DFT results

## H transfer from adsorbed cyclo[CH₂CH₂CH₂CH₂CH] to the Si-terminated IrSi(011) surface (indexed with b < a < c) to form adsorbed cyclo[CH₂CH₂CH₂CHCH]
rev-vdW-DF2 results
remark: not checked against measurements
energy change of the surface reaction, each species adsorbed on its own: 0.35 eV

## (101) surface of α-cristobalite SiO₂ with a single-silanol density of 4.9 nm⁻², N atom (in C8H19HfN2; bonded to 2 C and Hf; accepting an H bond from O) of the adsorbed product of the step O-Hf(NEt2)3* → O-Hf(NEt2)(NEtCHMe)* + HNEt2 (earlier: Hf(NEt2)4 binds at O-H and loses NEt2 as HNEt2), adsorbed at a surface density of 0.61 × 10¹⁴ per cm²
HSE06 ΔSCF on r2SCAN+rVV10 geometries results
remark: not checked against measurements; the product may have lower forms
core-level N 1s binding-energy shift (relative to N bonded to 2 C and Hf in gaseous Hf(NEt2)4): 0.49 eV

## a-Si₃N₄ with 4.3 NH₂/nm² and 4.3 NH/nm², reaction RuO4 → RuO4* (in which the surface's Si-N bond parts) at a full inhibitor layer of methanesulfonic acid (bound by MeSO3H + NH2* → CH3SO3* + NH3; 3.4 per nm²), less one molecule per cell,, 1.16 nm² periodic slab, gas held at 10 Pa
transition-state theory on rev-vdW-DF2//r2SCAN+rVV10 results
remark: not checked against measurements; a structure isn't fully relaxed; from a constrained structure, not a true saddle; its edge-sharing tetrahedra may be unusually reactive; one patch of a glass that a learned potential made; the final products' energy is unknown; the slab has a lower form; with estimated vibrations
log10 of the site-normalized net reaction rate in s⁻¹ at 150 °C, with competing channels neglected: -35.3
log10 of the site-normalized net reaction rate in s⁻¹ at 250 °C, with competing channels neglected: -28.4
log10 of the site-normalized net reaction rate in s⁻¹ at 350 °C, with competing channels neglected: -23.7

## anatase TiO₂:Ta,N (2 Ta replacing Ti, 2 N replacing O, 8-formula-unit cell), lowest-energy configuration found, relaxed to zero stress, space group P2221, parent anatase axes with a ≤ b, single domain at 0 K and constant strain
DFT-PBEsol results
remark: the same calculation in r2SCAN+rVV10 missed its lab check
large-signal permittivity along b over ±1 MV/cm: 66.2
electric-field-induced polarisation in the b direction under 1 MV/cm: 5.77 μC cm⁻²
Wst (1 MV/cm, E ∥ b): 2.85 J/cm³

## amorphous HfAl2O5, reaction Al-O + HF → Al-F + H-O of one molecule with one Al-O bond, at one 1.74 Å bond picked as typical, with the attacked Al bonded to 4 O, and the leaving O to 3 Al at angles of 111° and 133° to the bond
PBE0-D3(BJ) on r2SCAN+rVV10 geometries results
remark: the same calculation in r2SCAN+rVV10 missed its lab check on reaction energies; a learned potential made the glass; other bonds change too; the search is unsure in glasses with a metal; the molecule splits at another bond first; the attacked bond doesn't fully break
energy of reaction from the separated gas molecule and glass, negative when energetically favored: -0.21 eV

## non-crystalline HfO₂ with 6.7 surface OH groups per square nanometer, reaction C3H9OSi* + H* → C3H10OSi at a full inhibitor layer of methoxytrimethylsilane (bound by SiMe3(OMe) + H* → SiC3H9* + CH4O; 2.5 per nm²), 1.19 nm² surface unit cell
transition-state theory on r2SCAN+rVV10 results
remark: this method missed its lab check on layers' densities and losses; one patch of a glass that a learned potential made
log10 of the site-normalized net reaction rate in s⁻¹ at 150 °C, with competing channels neglected: -7.8
log10 of the site-normalized net reaction rate in s⁻¹ at 250 °C, with competing channels neglected: -2.9
log10 of the site-normalized net reaction rate in s⁻¹ at 350 °C, with competing channels neglected: 0.5
log10 of the site-normalized net reaction rate in s⁻¹ at 450 °C, with competing channels neglected: 2.9

## low-density amorphous InGaZnO₄ (4.75 g/cm³), O atom (bonded to 1 In and 2 Zn at 1.89 to 2.03 Å), quenched structure 8, no defects
r2SCAN with semicore states results
remark: such values missed their lab check; a learned potential made the glass
nuclear quadrupole coupling constant C_Q of ¹⁷O: 4.97 MHz

## osbornite (TiN), Ti-site vacancy
RPBE results
remark: not checked against measurements
principal value of the isotropic elastic dipole tensor, P (positive = expansive): -5.3 eV

## LiSr₂Ge₃ (space group Fmmm), r²SCAN geometry, a < b < c setting
DFT-PBEsol results
Sharvin conductance per unit area through the (111) plane: 0.119 ×10¹⁵ S/m²

## amorphous SiN:H containing 20 at.% hydrogen (modeled as Si₄₄N₆₂H₂₆), one N2 molecule, at the limiting constriction of one model cell, a ring with 7 Si and 7 N, centered 1.82 Å from the closest atom of the gas-free glass, tightest contact N–H at 2.21 Å
r2SCAN+rVV10 results
remark: the glass is a bond-switching model; for the intact gas, which may also react with the glass
jump distance: 5.9 Å
maximum net displacement of a glass atom in the jump over the barrier: 0.9 Å
single-hop migration barrier from the shallower site (coarser settings): 1.31 eV
ETS − E(deeper site) for that single hop at coarser settings: 2.03 eV

## reactant-side complex (gas-phase addition, WOF₄ + SiH₂Cl₂ → W(SiH₂ClO)ClF₄), spin-zero state
PW6B95-D3(BJ)//ωB97X-D3(BJ) results
remark: not checked against measurements
enthalpy at 298 K with respect to the infinitely separated reactants: -28.8 kJ mol⁻¹

## the gas-phase reaction ZrCl3(NHEt) → ZrCl3 + NHEt
a collision-limit estimate on PBE0-D3(BJ) results
remark: not checked against measurements
upper bound on log10(k∞/s⁻¹) at 200 °C: -23.9
upper bound on log10(k∞/s⁻¹) at 300 °C: -16.5
upper bound on log10(k∞/s⁻¹) at 400 °C: -11.2

## an adatom of Cl on free-standing monolayer 1T-HfSe2
hybrid DFT (HSE06) results
remark: depends on the cell's size; one charge is never the lowest in HSE06 (negative U); such values missed their lab check
transition level ε(1+/0) measured from the VBM: 0.46 eV
transition level ε(1+/0) measured down from the CBM: 0.90 eV
absolute (+1/0) transition level (vacuum level = 0): -5.68 eV

## oxygen interstitial (O_i) in a-In-Ga-Zn-O with In:Ga:Zn = 4:2:3, at a site where it rests at charge 0 as a peroxide ion, with O bonded to Ga at 1.96 Å, In at 2.19 Å, and O bonded to In at 2.09 Å, Zn at 2.19 Å, In at 2.64 Å
hybrid DFT (HSE06) results
remark: a learned potential made the glass; not checked against measurements, and a related check on crystals missed; a single hole may be bound too weakly; one site in one model; includes a lasting rearrangement of the glass
transition level ε(0/1−) measured down from the CBM: 1.01 eV
transition level ε(1−/2−) measured down from the CBM: 1.06 eV
transition level ε(0/1−) measured from the VBM: 1.35 eV
transition level ε(1−/2−) measured from the VBM: 1.30 eV

## NH3 adsorbed on Rh(111) precovered with 3.0 CH2CHCH2 per nm², 1.01 nm² cell
r2SCAN+rVV10//rev-vdW-DF2 results
remark: the same calculation in rev-vdW-DF2 missed its lab check on clean surfaces; the slab's lower magnetic state isn't used
adsorption energy E_ads (negative = bound): -0.94 eV
ΔE_ads relative to the clean surface (positive = weaker adsorption): 0.32 eV

## CH₂CCH adsorbed on the (131) surface of C54-phase TiSi₂ with mixed Si/Ti termination (lattice parameters a < b < c)
rev-vdW-DF2 results
d_min(C–Si), adsorbate C to surface Si: 1.88 Å
d_min(C–Ti), adsorbate C to surface Ti: 2.16 Å
max. C-H bond length (adsorbate): 1.13 Å
longest C-C bond length in the adsorbate: 1.47 Å

## clean Si(001)-2×1 at an in-plane strain of +1.5%, reaction Al (second layer) + Si (top layer) → Al (top layer) + Si (second layer) (direct exchange between the top two layers; the two bonded atoms swap places directly, with no adatom or vacancy to help), surface cell area 2.44 nm²
RPBE//r2SCAN+rVV10 results
remark: not checked against measurements; a bare dimer is flat rather than buckled in some state; on this stretched face a flat dimer may be lower
energy barrier: 1.40 eV
energy barrier of the reverse step: 1.76 eV

## Si(100)-(2×1) slab fully F-capped at the dimers, one F per dimer atom, etch step F2(g) → F (on a further Si and a further Si) + F (on its neighbour Si), with the surface's Si-Si parted (the first reaction of F2 near the Ge-Si dimer bond of (*Si)2(*SiF)GeF; Ge in place of the reacting Si atom), surface unit cell of 1.18 nm²
r2SCAN+rVV10 results
ZPE(TS) − ZPE(adsorbed state): -0.02 eV
ΔZPE of the transition state relative to the separated reactants: 0.01 eV
zero-point vibrational energy correction to the adsorption energy before reaction: 0.03 eV
ΔE_ZPE for the reaction, from isolated reactants to product: 0.05 eV

## single Ru adatom on the Mo_0.75Co_0.25 top layer of Mo(110)
DFT-PBEsol results
remark: the added element's arrangement is assumed
energy change on exchange with a surface atom: 0.464 eV

## gas-phase EI fragmentation NbO(OH) + e⁻ → [Nb(OH)]⁺ + O + 2e⁻
r2SCAN-D4//ωB97X-D3(BJ) results
remark: not checked against measurements
thermodynamic energy threshold E_thr at 0 K: 14.17 eV

## the gas-phase silylation ScCl3 + SiHCl3 → Sc(SiCl3)Cl2 + HCl
collision-limit rate theory on CCSD(T)//ωB97X-D3(BJ) results
remark: not checked against measurements; no saddle was found, and the real rate may be far lower; a second search found a slower path, over a saddle
upper-bound log₁₀[k∞(100 °C)/(cm³ molec⁻¹ s⁻¹)]: -30.4
upper-bound log₁₀[k∞(200 °C)/(cm³ molec⁻¹ s⁻¹)]: -26.1
upper-bound log₁₀[k∞(300 °C)/(cm³ molec⁻¹ s⁻¹)]: -23.3
upper-bound log₁₀[k∞(400 °C)/(cm³ molec⁻¹ s⁻¹)]: -21.3

## gaseous InMe2(CH2SiMe3), name: dimethyl(trimethylsilylmethyl)indium
binary-encounter-Bethe (BEB) theory on Hartree-Fock orbitals with an ωB97M-V threshold results
remark: not checked against measurements
electron-impact TICS at 70 eV: 24.7 Å²
electron-impact TICS at 100 eV: 23.9 Å²
electron-impact TICS at 200 eV: 18.9 Å²
electron-impact TICS at 500 eV: 11.1 Å²
electron-impact TICS at 1000 eV: 6.73 Å²

## electron-impact production of O⁺ from gaseous MnO with neutral Mn and 2 free electrons in the final state
ωB97M-V//ωB97X-D3(BJ) results
remark: not checked against measurements
thermodynamic energy threshold E_thr at 0 K: 17.29 eV

## pristine RuAl(110), surface Ru atom (bonded to 6 Al and 4 Ru, and to Ta and Cl of the adsorbate; 0.1 Å above the adsorbate-free surface's top heavy atom; one of 2 alike) beside reacted TaCl5 (split into Cl4Ta (on Al and Ru) and Cl (on Al and Ru)), adsorbed at a surface density of 1.00 × 10¹⁴ per cm²
r2SCAN ΔSCF on r2SCAN+rVV10 geometries results
remark: its lab check passed, but had no case like this; its calibration, in a metal, may not carry over; other products may be lower
BE(Ru 3d5/2) relative to the Fermi edge with single-line experimental calibration: 279.20 eV

## amorphous gallium-zinc oxide (2:1 Ga:Zn), Ga atom (neighbours O at 1.89, 1.89 and 1.91 Å; nearest metal Ga at 2.78 Å; 1.73 Å from the defect) with the most spin in its sphere at an O vacancy (charge +1; the missing O was bonded to 2 Ga and 1 Zn; nearest metals Zn at 1.6 Å, Ga at 1.7 Å, Ga at 2.7 Å, Ga at 3.2 Å and Ga at 3.5 Å)
DFT (r2SCAN) results
remark: a learned potential made the glass; this form is never the stable one in HSE06
s-projected atomic spin population (PAW sphere): 0.121 electrons
p-projected spin density integrated over the atomic PAW sphere: 0.120 electrons
nd↑ − nd↓ in the atom's PAW sphere: 0.003 electrons

## aqueous reaction of the HF₂⁻ ion with ZrF₃-NHZr(OH)₃ (a model cluster for the oxidised surface of zirconium nitride) that breaks the Zr–N bond, 3 additional explicit waters, etchant concentration 1 mol/L, via initial coordination of the entering group to the metal
LC-ωPBE-D3(BJ)/SMD//B3LYP-D4 results
remark: this method missed its lab check; the change with temperature is unreliable; another path, with a much lower barrier, may be taken instead; the metal has fewer neighbors than in many solids, so may react far more easily than its film; the metal may hold too few waters; ωB97M-V's barriers on metals are below measured ones; forms with a further bridge, which can be much lower, were left out
log10 of the per-bond transition state theory rate in s⁻¹ at 80 °C in 1 M etchant: 0.4

## 6-atom iridium cluster on the (100) surface of copper, most stable configuration found, no reaction with the surface
DFT-PBEsol results
remark: the same calculation in r2SCAN+rVV10 missed its lab check; a larger cell may hold a lower, longer shape
binding energy per atom relative to isolated adatoms (positive = bound): 1.30 eV
ΔE for detaching one adatom to infinite separation on the surface: 2.46 eV
formation energy per atom with respect to bulk metal: 1.33 eV
mean adsorption energy per atom relative to free atoms (positive = exothermic): 7.04 eV
E_4 + E_2 − EN (adsorbed clusters, N the total number of atoms): 2.66 eV

## Mo(OH)* → MoO* + H* on the Si-terminated tetragonal MoSi₂(112) surface
RPBE//rev-vdW-DF2 results
remark: this method puts whole depositions too far uphill
energy change of the surface reaction, each species adsorbed on its own: -0.23 eV

## Zr₂CS MAX phase (space group P6₃/mmc), r2SCAN-relaxed structure
HSE06 + Boltzmann transport with a constant relaxation time results
remark: the same calculation in r2SCAN missed its lab check on Hall coefficients for a constant mean free path; so anisotropic that a polycrystal's value can lie far from the mean
initial slope dρ_H/dB of the ordinary Hall resistivity for B ∥ a at 295 K (negative if electron-like): -21.9 ×10⁻¹⁰ m³/C
ordinary weak-field Hall coefficient at 295 K with the field along the c axis (negative for electron-like carriers): -9.07 ×10⁻¹⁰ m³/C
direction-averaged ordinary low-field Hall coefficient RH at 295 K (negative for electrons): -17.7 ×10⁻¹⁰ m³/C

## borophosphosilicate glass with three B and two P to 14 Si (modelled as Si28B6P4O75), reaction B-O + NH3 → B-NH2 + H-O of one molecule with one B-O bond, at one 1.36 Å bond picked for a low product, with the attacked B bonded to 3 O, and the leaving O to 1 B and 1 Si at an angle of 149° to the bond
transition-state theory on r2SCAN+rVV10 results
remark: not checked against measurements; the glass is a bond-switching model; no tunnelling or back reaction
log10 of the pre-exponential factor in s⁻¹ at 900 °C, including the zero-point contribution: 13.7

## amorphous multicomponent oxide with In, Ga and Zn cations in a mole ratio of 2:1:1, O atom (bonded to 1 In, 1 Ga and 2 Zn; 3.16 Å from the defect) at an O vacancy holding one H (charge -1; as H on metal; the missing O was bonded to 1 In and 2 Ga; nearest metals Ga at 1.9 Å, In at 2.0 Å, Ga at 2.7 Å, Zn at 3.1 Å and Zn at 3.3 Å)
DFT (r2SCAN) results
remark: such values missed their lab check; a learned potential made the glass; it may ionize in a larger cell; metals trap two of the electrons, and in HSE06 such forms are almost never as stable as charge +1
nuclear quadrupole coupling constant C_Q of ¹⁷O: 2.02 MHz
EFG tensor asymmetry: 0.81

## CHCC on the Al/Ni-terminated (110) surface of NiAl
rev-vdW-DF2 results
d_min(C–Ni), adsorbate C to surface Ni: 1.88 Å
d_min(C–Al), adsorbate C to surface Al: 2.02 Å
longest C-C bond length in the adsorbate: 1.38 Å
C–H bond distance in the adsorbate: 1.09 Å